First-principles data

PBEsol at r2SCAN's lattice gives a substitutional S dopant next to an interstitial Ni atom in diamond cubic Si (Fd-3m, cubic) (charge state +2, C1 symmetry) a length of the S–Ni bond at the defect center in a supercell of 64 lattice sites with single-k-point sampling of 2.158 Å.